Calculated properties

compound, case, method, remark, result
α-quartz SiO2(10-10) at 7.6 vicinal silanol groups/nm², "etch step (*O)3Si(OH) + H2O(g) + H2O(g) → (*O)2Si(OH)2 + *OH + H2O(g) (H2O breaking the Si-O back bond, with a second H2O as the proton's relay), 1.31 nm² cell", HSE06-D3(BJ)//r2SCAN+rVV10, not checked against measurements, "total binding energy of the two coadsorbed reactants relative to the free molecules and surface (negative if bound) -1.26 eV; E(separated products) − E(separated reactants) 1.84 eV; ΔE_rxn (separated reactants → separated products, best site found) -0.02 eV; reaction energy before product desorption (relative to isolated reactants) 1.12 eV"
H-covered Ge(111) with one adatom bound to each topmost Ge, "etch step (*Ge)2GeF2 + HF(g) + H2O(g) → (*Ge)GeF3 + *GeH + H2O(g) (HF breaking the Ge-Ge back bond, with H2O as the proton's relay; once the site has reacted with 1 HF), 1.25 nm² cell", HSE06-D3(BJ)//r2SCAN+rVV10 with a ωB97M-V cluster correction, not checked against measurements, total binding energy of the two coadsorbed reactants relative to the free molecules and surface (negative if bound) -0.88 eV; E(separated products) − E(separated reactants) -0.10 eV; reaction energy before product desorption (relative to isolated reactants) -0.28 eV; desorption energy E_des of the volatile product 0.18 eV
"β-Si3N4(0001) (Cl: 6.0 nm⁻², NH: 6.0 nm⁻²)", "etch step (*N)2(*NH)SiCl + HCl(g) + H2O(g) → (*N)(*NH)SiCl2 + *NH + H2O(g) (HCl breaking the Si-N back bond (to *N), with H2O as the proton's relay), 1.50 nm² cell", HSE06-D3(BJ)//r2SCAN+rVV10, not checked against measurements, "total binding energy of the two coadsorbed reactants relative to the free molecules and surface (negative if bound) -0.59 eV; ΔE_rxn (separated reactants → separated products, best site found) 1.02 eV"
H-terminated Si0.5Ge0.5(100)-(2×1) with one H per dimer atom, "etch step (*Ge)(*Si)(*SiH)GeF + HF(g) + H2O(g) → (*Ge)(*Si)GeF2 + *SiH2 + H2O(g) (HF breaking the Ge-Si dimer bond, with H2O as the proton's relay), at the Ge that starts bonded to F at 1.77, Si at 2.40, Si at 2.46 and Ge at 2.44 Å, whose 2.46 Å bond breaks, 1.22 nm² cell", HSE06-D3(BJ)//r2SCAN+rVV10, not checked against measurements; one random arrangement of the alloy, total binding energy of the two coadsorbed reactants relative to the free molecules and surface (negative if bound) -0.89 eV; E(separated products) − E(separated reactants) -0.60 eV; reaction energy before product desorption (relative to isolated reactants) -0.87 eV; desorption energy E_des of the volatile product 0.27 eV